First-principles data

Si(111) whose top-layer Si atoms each carry one H, etch step (*Si)3SiF + HF(g) + NH3(g) → (*Si)2SiF2 + *SiH + NH3(g) (HF breaking the Si-Si back bond, with NH3 as the proton's relay), A = 1.15 nm² per surface cell; RPBE//r2SCAN+rVV10 (remark: r2SCAN+rVV10 missed its lab check on barriers; a higher saddle may lie on the way; the saddle covers only a later part of the step); activation barrier (from the adsorbed state): 2.04 eV; transition-state energy (relative to the separated reactants): 1.53 eV